According to HISS, interstitial H near the interface of SiO$_{2}$ on Si$_{0.5}$Ge$_{0.5}$(001) strained to Si (8.6 Å into Si$_{0.5}$Ge$_{0.5}$ from interface 1, bonded to 1 Ge + 1 Si at charge +1 and to 1 Si at charge -1) (remark: one site in one model; shallow levels aren't counted; includes a wider rearrangement of the stack) has a stable charge with the Fermi level at the VBM of Si0.5Ge0.5 of 1 e and a stable charge with the Fermi level at the CBM of Si0.5Ge0.5 of -1 e.